Crystal  Method  Remark  log10 of the first-order rate coefficient at the high-pressure limit, in s⁻¹, at 200 °C  log10 of the first-order rate coefficient at the high-pressure limit, in s⁻¹, at 300 °C  log10 of the first-order rate coefficient at the high-pressure limit, in s⁻¹, at 400 °C
gas-phase reaction ZnCl(NEtMe) → ZnCl(NHMe) + C2H4  transition-state theory on ωB97M-V//PBE0-D3(BJ)  not checked against measurements  -17.6  -12.2  -8.4